Computed values

Formula	Space group	Case	Theory	Remark	Result
product complex of the gas-phase protolysis Nb((CH3)3CN)(N(CH3)2)3 + N2H4 → Nb((CH3)3CN)(N(CH3)2)2(NH2NH) + HN(CH3)2	-	singlet	ωB97M-V//ωB97X-D3(BJ)	not checked against measurements	H$_{rel}$ (298 K, separated reactants as zero) -65.7 kJ/mol
splitting of the silicon model compound Si(SiH$_{3}$)F$_{2}$-SiH$_{3}$ at the Si-Si bond by the F⁻ anion in water	-	4 further explicit waters, etchant at 1 mol/L, associative path	r2SCAN-D4/SMD//B3LYP-D4	this method missed its lab check	effective activation Gibbs energy at 25 °C (maximum rise above the lowest preceding minimum, reactants included) 59.4 kJ/mol; common logarithm of the transition-state theory (TST) rate per bond per second in 1 molar etchant at 25 °C 2.4
Co(CO)$_{4}$* → Co(CO)$_{3}$* + CO* on H-precovered (12.8 nm⁻²) Co/Si-terminated CoSi(100)	-	1.17 nm² cell	r2SCAN+rVV10//rev-vdW-DF2	the same calculation in rev-vdW-DF2 missed its lab check on clean surfaces' barriers; the layer rearranges into a higher form than its reference, and a lower one may exist; it may split as it lands; the slab's lower magnetic state isn't used; further bonds break past the saddle	energy barrier for the surface reaction from the adsorbed initial state 0.43 eV
one Si atom on free-standing monolayer 1H-MoS2 with two S vacancies, one in each face and as close as they can be	-	-	rev-vdW-DF2 on r2SCAN+rVV10 geometries	barely checked against measurements	binding energy at the most stable site (relative to the free atom, positive if bound) 4.14 eV
the reactant complex of the gas-phase oxidative addition Rh(MeCp) + SiHCl3 → RhH(SiCl3)(MeCp)	-	triplet	ωB97X-D3(BJ)	-	sum of atomic spin populations over the first reactant 1.85
low quartz (SiO$_{2}$)	-	pair made of carbon substituting for silicon and sulfur substituting for oxygen, charge +1, spin 1/2, about C1 symmetry, nucleus: O with 2 Si at 1.61 Å, 2.88 Å from the atom with the most spin	HSE06 hybrid DFT	-	smallest-magnitude principal value of the ¹⁷O hyperfine tensor -3.52 MHz; intermediate-magnitude principal value of the ¹⁷O hyperfine tensor -3.54 MHz; ¹⁷O A-tensor eigenvalue of largest magnitude -19.5 MHz; core spin-polarisation contribution to A$_{iso}$(¹⁷O) 4.06 MHz
c-In$_{2}$O$_{3}$	-	pair made of germanium substituting for indium and nitrogen substituting for oxygen, charge +3, C1 symmetry	HSE06 at r2SCAN's lattice	-	length of the defect's N-O bond 1.339 angstrom
alpha-Ge	-	substitutional platinum atom, in its lowest form at each charge	DD-r2SCAN	the spin is unsure	lowest eigenvalue of the elastic dipole tensor in charge state 0 (positive for lattice expansion) -4.6 eV; middle principal value of the elastic dipole tensor P$_{ij}$ at q = 0 (positive = expands the crystal) -4.6 eV; maximum eigenvalue of the elastic dipole tensor P$_{ij}$ for q = 0 (positive = expansive) 7.3 eV
Rh(CH$_{2}$CHCH$_{2}$)(CO)$_{2}$* dissociation to Rh(CH$_{2}$CHCH$_{2}$)(CO)* and CO* on Al–Rh-terminated RhAl(110) with an adlayer of 15.8 Al atoms nm⁻²	-	1.01 nm² cell	harmonic transition-state theory on rev-vdW-DF2	this method missed its lab check on clean surfaces' barriers; the surface itself rearranges; may be too fast, as any rise to the separated fragments isn't counted	log10 of the forward rate coefficient in s⁻¹ at 200 °C 7.0; log10 of the forward rate coefficient in s⁻¹ at 300 °C 8.0; log10 of the forward rate coefficient in s⁻¹ at 400 °C 8.7; log10 of the reactive sticking coefficient at 300 °C 0.0
reconstructed clean m-HfO$_{2}$(001) surface, subsequently with O exchanged for 2 Br (2.8 per nm²)	-	recoil ejection of Br from the surface, kick along the outward normal to the Br atom, which has 1 Br-Hf bond to the surface and is outermost, 1.06 nm² cell at 0 K, one trajectory after a recoil of 5.589 eV	r2SCAN molecular dynamics	the fragment may still share charge with the slab where its flight was stopped	ΔE$_{pot}$ at 15.37 fs 0.88 eV; ΔE$_{pot}$ at 32.37 fs 2.01 eV; ΔE$_{pot}$ at 50.37 fs 2.87 eV; ΔE$_{pot}$ at 71.37 fs 3.57 eV; ΔE$_{pot}$ at 95.37 fs 4.11 eV; ΔE$_{pot}$ at 122.37 fs 4.40 eV
wurtzite AlN	#186	pair made of hafnium substituting for aluminum and titanium substituting for aluminum, in its lowest form at each charge	r2SCAN meta-GGA	the spin is unsure; not checked against measurements	lowest principal elastic dipole moment at charge -1 and E$_{F}$ = E$_{v}$ (positive sign: defect expands the lattice) 13.3 eV; intermediate principal value of the elastic dipole tensor (positive = expansive) for charge state -1, Fermi level at the VBM 22.1 eV; highest principal component of the elastic dipole tensor, P$_{max}$ (charge state -1, Fermi level at the valence band maximum, positive for expansion of the host) 28.6 eV
Al$_{3}$Sc	#221	freestanding 0.71 nm (111) film, 3 atomic layers, with 3.5 H atoms/nm² adsorbed in an ordered layer on the top face, 300 K, current along [1-21]	RPBE on rescaled r2SCAN geometries	not checked against measurements; for the clean film: very sensitive to the Fermi level	ballistic conductance ratio G/G$_{clean}$ (same crystallographic direction) 1.22